| Crystal | Space group | Case | Theory | Remark | Surface energy γ [J m⁻²] |
|---|---|---|---|---|---|
| Ir2Si | Pnma | (100) facet, d_slab = 5.3 Å | PBEsol | - | 2.60 |
| Zn6La2Ge3 | P-62m | (10-10) facet, d_slab = 13.2 Å | PBEsol | - | 1.15 |
| AlPtY2 | P4/mmm | (110) facet, d_slab = 5.0 Å | r2SCAN+D3(BJ)+SOC | - | 1.43 |
| RhCu4Zn5 | P4/mmm | (110) surface, 4.2 Å film | rev-vdW-DF2 | doubtful: it includes the strain energy of another functional's geometry | 1.33 |